4H-CSi (P6₃mc, #186), vanadium substitutional on Si neighboring a C vacancy, 4H polytype, charge +1, spin 1, on the hexagonal site of C and the hexagonal site of Si, about C3v symmetry, nucleus: C with 4 Si at 1.88 to 1.89 Å, 3.83 Å from the atom with the most spin, mean of 3 alike by PBEsol on HSE06 geometries => isotropic ¹³C hyperfine coupling constant 1.05 MHz, ¹³C anisotropic hyperfine parameter b (A∥ = a + 2b) 0.33 MHz, net spin within the atom's Voronoi cell 0.001 electrons
diamond (C), Ni on a lattice site (Ni_C), charge 0, spin 1, about C3v symmetry, nucleus: C with 4 C at 1.52 to 1.55 Å, 2.47 Å from the atom with the most spin, mean of 3 alike by HSE06 => isotropic ¹³C hyperfine coupling constant -6.54 MHz, ¹³C anisotropic hyperfine parameter b (A∥ = a + 2b) 0.61 MHz, net spin within the atom's Voronoi cell -0.004 electrons, local s-channel spin population (PAW-sphere projection) -0.002 electrons, p-orbital spin population in the atom's PAW sphere -0.008 electrons